Calculated properties

We ran HSE06 on the (11-20) surface of In5NP4 (R3m) (6.1 Å film) and found that its ionization potential is 5.63 eV. We ran r2SCAN+rVV10 on a (11-20)-oriented Ti2Fe3Sb2 surface (R3m, rhombohedral) (10.4 Å film) and found that its ionization potential is 4.23 eV. When a (11-20)-oriented ordered Cd0.75Hg0.25S0.5Te0.5 surface (P3m1, trigonal) (8.7 Å film) is calculated with BEEF-vdW, the ionization potential is 5.66 eV. When a (001)-oriented titanium diselenide surface (Fd-3m, cubic) (5.0 Å film) is calculated with PBEsol, the ionization potential is 5.50 eV. We ran r2SCAN on a (010)-oriented ordered In0.25Al0.75P0.5As0.5 surface (Cm, monoclinic) (4.0 Å film) and found that its ionization potential is 5.97 eV. When a (010)-oriented Cs2OsO2F4 surface (C2/m, monoclinic) (9.5 Å film) is calculated with HSEsol+SOC, the ionization potential is 6.28 eV. When a (010)-oriented scandium sesquisulfide surface (C2/c, monoclinic) (21.7 Å film) is calculated with PBEsol, the ionization potential is 5.59 eV. We ran vdW-DF on a (110)-oriented RbScO2 surface (I-42d, tetragonal) (10.5 Å film) and found that its ionization potential is 4.05 eV. When a (110)-oriented Al2NP surface (Pmc2_1, orthorhombic) (6.0 Å film) is calculated with r2SCAN+D3(BJ)-ATM, the ionization potential is 5.76 eV. We ran r2SCAN on a (001)-oriented Mg2BN2Br surface (C2/c, monoclinic) (12.2 Å film) and found that its ionization potential is 6.05 eV. We ran HISS on a (100)-oriented BaMgO2 surface (P4/nmm, tetragonal) (5.9 Å film) and found that its ionization potential is 5.26 eV. We ran HSE06 on a (010)-oriented Rb4IrO4 surface (C2/m, monoclinic) (12.9 Å film) and found that its ionization potential is 3.89 eV.